Q: What does r²SCAN+rVV10//rev-vdW-DF2 give for Hf5Si3 [P6_3/mcm]?
A: The harmonic formation enthalpy at 298 K is -0.806 eV per atom.

Q: What does B2GP-PLYP-D3(BJ)//ωB97X-D3(BJ) give for the dissociative (e,2e) reaction of gas-phase BFI2 leading to neutral BFI and the I⁺ ion (remark: not checked against measurements)?
A: The thermodynamic threshold energy at 0 K is 13.62 eV.

Task: estimate the rev-vdW-DF2 result for a 4-layer stack of BN in Ab Bc Ca Ab stacking (sites lettered from the bottom, anions in capitals) (remark: not checked against measurements).
Answer: site-averaged electrostatic potential difference φ_2 − φ_1 (layers indexed bottom to top) 162.6 mV, site-averaged electrostatic potential difference φ_3 − φ_2 (layers indexed bottom to top) 141.3 mV and site-averaged electrostatic potential difference φ_4 − φ_3 (layers indexed bottom to top) 108.0 mV

Q: What does PBE0-D3(BJ)//ωB97X-D3(BJ) give for the gas-phase electron-impact dissociative ionization AsH2(SiH3) + e⁻ → SiH3⁺ + AsH2 + 2e⁻ (remark: not checked against measurements)?
A: The thermodynamic threshold energy at 0 K is 10.95 eV.

Q: What does RPBE//rev-vdW-DF2 give for the reaction Rh(EtCp)(chd)(g) + 57/2 N2O(g) → Rh(s) + 13 CO2(g) + 6 H2(g) + 57/2 N2(g) + 5/2 H2O(g) (chd: 1,3-cyclohexadiene) (remark: this method missed its lab check, putting depositions too far uphill)?
A: The ΔE_rxn (electronic) is -67.74 eV, the reaction free energy at 200 °C with each gas at 1 bar is -84.12 eV, the reaction free energy at 300 °C with each gas at 1 bar is -87.05 eV and the reaction free energy at 400 °C with each gas at 1 bar is -90.04 eV.

Q: What does ωB97M-V//ωB97X-D3(BJ) give for gaseous WH2 (name: tungsten dihydride) (remark: spin-contaminated)?
A: The energy change on structural relaxation of the anion after vertical electron attachment is -0.19 eV.

Q: What does RPBE give for a 4-atom Sb cluster on Mo(110) (lowest form found, unreacted with the surface) (remark: the same calculation in r2SCAN+rVV10 missed its lab check; a much lower form may have been missed)?
A: The cluster binding energy per atom vs. separated adatoms on the surface (positive = bound) is -0.23 eV, the adatom detachment energy (one atom, final state an isolated adatom) is -0.45 eV, the cluster binding energy per atom with respect to atoms in vacuum (> 0 if bound) is 3.90 eV and the energy cost of dividing into two surface-bound clusters with 2 and 2 atoms is -0.48 eV.

Q: What does CCSD(T)//PBE0-D3(BJ) give for the gas-phase reaction SeHCl → Se + HCl (remark: not checked against measurements)?
A: The reaction enthalpy at 298 K is 123.3 kJ mol⁻¹.

Task: estimate the HSE06 ΔSCF on r²SCAN+rVV10 geometries result for a surface Hf atom (bonded to 6 O, and to O of the adsorbate; 1.8 Å below the adsorbate-free surface's top heavy atom) beside intact adsorbed MoO2Cl2 on hydroxylated monoclinic HfO2(-111) surface (2.3 terminal OH/nm², 2.3 bridging OH/nm²) (at a coverage of 0.76/nm²) (remark: its lab check passed, but had no case like this; less sure for a transition metal in a compound).
Answer: Hf 4f7/2 chemical shift referenced to the substrate's own Hf 4f7/2 line 0.09 eV

Task: estimate the r²SCAN-D4/SMD//B3LYP-D4 result for the aqueous cleavage of the Ti-N bond of Ti(NH2)3-NHTi(NH2)3 (a cluster model of a nitrogen-rich nitride of Ti) by water (hydrolysis in pure water, 3 additional explicit water molecules) (remark: this method missed its lab check; includes the metal's uptake of water; the metal may hold too few waters; forms with a further bridge, which can be much lower, were left out).
Answer: Gibbs free energy of the reactant complex relative to the separated reactants at 25 °C -341.2 kJ mol⁻¹, relative Gibbs free energy of the Ti–N cleavage TS at 25 °C (separated reactants = 0) -310.8 kJ mol⁻¹ and Gibbs free energy change from the separated reactants to the product complex at 25 °C -380.5 kJ mol⁻¹

Task: estimate the transition-state theory on optB88-vdW//r²SCAN+rVV10 result for the reaction Hf(NMe2)4 → C8H23HfN4* + H* (by C-H scission, on the surface's metal atoms; Hf(NMe2)4 = tetrakis(dimethylamido)hafnium) at a full inhibitor layer of acetic acid (bound by AcOH → C2H3O2* + ½ H2; 5.6 per nm²) on bare TiN(100) surface (supercell area 1.78 nm², p_gas = 10 Pa) (remark: not checked against measurements; from a constrained structure, not a true saddle; its electronic state is in doubt; the final products' energy is unknown; with estimated vibrations).
Answer: log₁₀ of the net reaction rate per surface site (s⁻¹) at 150 °C, side reactions ignored -35.0, log₁₀ of the net reaction rate per surface site (s⁻¹) at 250 °C, side reactions ignored -29.8 and log₁₀ of the net reaction rate per surface site (s⁻¹) at 350 °C, side reactions ignored -26.2

Task: estimate the harmonic transition-state theory on rev-vdW-DF2 result for dissociation of adsorbed SiHCH3 into SiCH3* and H* on Si-terminated t-MoSi2(112) (tetragonal) (remark: this method missed its lab check on barriers; the surface itself rearranges).
Answer: common logarithm of the rate constant of the back reaction in s⁻¹ per site, at 300 °C and unit coverages 5.4